First-principles data

| crystal | space group | system | theory | remark | bulk modulus [GPa] | observed |
|---|---|---|---|---|---|---|
| MoTa₂ | Fmmm | - | PET-OMAD-S (machine-learned potential) | - | 198 | - |
| Fe6Co6PtNi | P4mm | - | PET-OMat-S (machine-learned potential) | - | 173 | - |
| PtK₂H₆ | Fm3̄m | - | MACE-MPA-0 (machine-learned potential) | - | 23 | - |
| wurtzite CdSe | - | - | r2SCAN | - | 51 | bulk modulus 55 GPa |
| ordered Ta₀.₂₅Nb₀.₇₅Sb | Pmm2 | - | PBE | - | 128 | - |
| tetragonal WSi2 | I4/mmm | - | LDA | - | 243 | bulk modulus 222 GPa |
| Nb₂TaCN₂ | P6̄m2 | - | MACE-MPA-0 (machine-learned potential) | - | 327 | - |
| V₃TaC₄ | Pm3̄m | - | AM05 | - | 329 | - |
| CrZr₂Hf | Pmmm | - | MACE-MPA-0 (machine-learned potential) | - | 83 | - |
| Pb₃GeSe₄ | Pm3̄m | constrained to the Ba₃GeSe₄ lattice | PBEsol | - | 21 | - |
| BiTaK₂O₆ | P4/mmm | - | PET-MAD-S 1.6 (machine-learned potential) | - | 144 | - |
| TaNbRu2 | P4mm | - | PET-OMat-S (machine-learned potential) | - | 219 | - |
| Al₂CuZr | P4/nmm | - | PBE | - | 102 | - |
| AlScO₃ | P4/mbm | - | rigid-ion Morse (force field) | - | 189 | AlScO3 (GdFeO3-type perovskite, Pnma): bulk modulus 218 GPa (isothermal, from high-pressure compression) |
| fluorite-type CoSi₂ | Fm3̄m | - | MACE-MPA-0 (machine-learned potential) | - | 194 | CoSi2 (Fm-3m): bulk modulus 158 GPa (298 K, 660 A film on Si(100), from fitted C11 and C12, Brillouin scattering) |
| wurtzite BeSe | P63mc | - | PBE+D3 | doubtful | 133 | BeSe (F-43m): bulk modulus 92.2 GPa |